Calculated properties

With SCAN, we obtain for Cs$_{2}$HI (#127) a mean electron mass of 0.69 m_e. Calculations on Gd$_{2}$LuScO$_{6}$ (#14) with DFT-PBE (remark: doubtful) yield a mean electron mass of 5.85 m_e. With DFT-r2SCAN, we obtain for a sheet of r-BN (R3m) (3 layers) a mean electron mass of 0.48 m_e. Calculations on an isolated sheet of HfZr$_{2}$SnS$_{8}$ (#8) (2 layers) with PBE+D3(BJ) (remark: doubtful: differences from other cells or methods may come from unequal k-meshes, smearings or other settings) yield a mean electron mass of 0.39 m_e. With SCAN, we obtain for K4AgAuSb2 (C2/m) a mean electron mass of 0.37 m_e. Calculations on Mg$_{2}$SiGeP$_{4}$ (#82) with DFT-PBEsol yield a mean electron mass of 0.39 m_e. Calculations on SnGeSi$_{4}$ (#44) with DFT (LDA) (remark: doubtful: the gap is so narrow that the bands may be inverted) yield a mean electron mass of 0.23 m_e. Calculations on YPb$_{2}$TaO$_{6}$ (#38) with DFT-r2SCAN yield a mean electron mass of 0.45 m_e. Calculations on Sc$_{2}$AsPO$_{8}$ (#119) with PW91 yield a mean electron mass of 0.86 m_e. Calculations on In$_{2}$GaAsP$_{2}$ (#9) with PBE+D3 yield a mean electron mass of 0.05 m_e. Calculations on an isolated sheet of Ti$_{2}$N$_{2}$ClBr (#25) (1 layer) with PBE+D3(BJ) yield a mean electron mass of 0.22 m_e. With PBE+D3, we obtain for GaBAsSb (#160) a mean electron mass of 0.30 m_e.